Simulation summary

- reaction Al(CH3CH(CH2)CH3)2(CH2CHCH2)* → Al(CH3CH(CH2)CH3)2* + CH2CHCH2* on Al/Co-terminated CoAl(110): harmonic transition-state theory on RPBE//rev-vdW-DF2 (remark: no saddle, as the path falls straight to the products) base-10 logarithm of the per-site reverse rate constant in s⁻¹ at 300 °C and unit coverages 11.3, log₁₀ of the surface reaction probability per collision from the gas phase at 300 °C 0.0
- the Ni adatom on Si-terminated MnP-type NiSi(011), ideal cut, lowest-energy termination: PBEsol + transition-state theory with r2SCAN vibrations (remark: the same calculation in r2SCAN missed its lab check on pure metals' adatoms) log10 D_defect (cm²/s) at 300 °C, ∥ [100] -10.5, log₁₀ δD (surface mass transport, cm³/s, 100 °C, along [100], stoichiometric) -38.4, log₁₀ δD (surface mass transport, cm³/s, 300 °C, along [100], stoichiometric) -28.3, log₁₀ δD (surface mass transport, cm³/s, 400 °C, along [100], stoichiometric) -25.5
- electron-impact fragmentation of SiFI2 gas into the cation SiFI⁺ and the atomic anion I⁻: ωB97M-V//ωB97X-D3(BJ) (remark: not checked against measurements) 0 K thermochemical limit for the reaction 7.74 eV
- gas-phase ZrCl3⁺ production via e⁻ + ZrCl3(NSi2H6) → ZrCl3⁺ + NSi2H6 + 2e⁻: r2SCAN-D4//ωB97X-D3(BJ) (remark: not checked against measurements) 0 K thermochemical limit for the reaction 12.21 eV
- amorphous In-Ga-Zn oxide (In:Ga:Zn = 1:1:4), O atom (bonded to 1 In, 1 Ga and 1 Zn; 2.38 Å from the defect) at an O vacancy (charge 0; the missing O was bonded to 1 In, 1 Ga and 1 Zn; nearest metals Ga at 1.4 Å, Zn at 1.5 Å, In at 2.8 Å, Ga at 3.3 Å and Zn at 3.5 Å): DFT-r2SCAN (remark: not checked against measurements; a learned potential made the glass; with the core hole its sign may differ) initial-state chemical shift of the O 1s binding energy from its mean in the defect-free film 0.22 eV, change in the atom's initial-state O 1s binding energy on introducing the defect 0.14 eV
- cyclo[C(CH2CH3)(SiH2)CHCHCHCH]* → EtCp* + SiH2* on Si-terminated NiSi2(111): harmonic transition-state theory on optB88-vdW//rev-vdW-DF2 (remark: the same calculation in rev-vdW-DF2 missed its lab check on barriers) log10 of the forward rate coefficient in s⁻¹ at 200 °C 2.2, log10 of the forward rate coefficient in s⁻¹ at 300 °C 4.1, log10 of the forward rate coefficient in s⁻¹ at 400 °C 5.4, base-10 logarithm of the per-site reverse rate constant in s⁻¹ at 300 °C and unit coverages 1.6
- IGZO (P2/m), complex formed by a nitrogen atom occupying an oxygen lattice site and fluorine at an interstitial site (N_O–F_i), with its cations ordered, in its lowest form at each charge: DFT-HSE06 (remark: the pair may not be bound; not checked against measurements) relaxation volume at charge -2, Fermi level at the top of the valence band 8.4 Å3, relaxation volume ΔV_rel of the -2 charge state, Fermi energy at the conduction band edge 1.0 Å3, formation energy shift per percent of tensile biaxial (001) strain, q = -2, at EF = EV -236 meV/%, linear coefficient of E_f(ε) for uniaxial stress in the [100] direction, ε > 0 in tension, charge state -2, εF at the VBM -48 meV/%
- pristine ruthenium (0001) substrate, N atom (bonded to 3 C, and to Ru of the surface) of intact adsorbed NEt3, coverage 0.99 per nm²: PBEsol ΔSCF on r2SCAN+rVV10 geometries (remark: its lab check passed, but had no case like this) BE(N 1s) relative to the Fermi edge with single-line experimental calibration 399.96 eV